AlBN2 (space group P-4m2) by DFT (PBE) (remark: doubtful: the cell and its end members may not have kept one structure) -> energy of mixing ΔE_mix (reference states: BN and AlN, both in space group F-43m) 339.8 meV/atom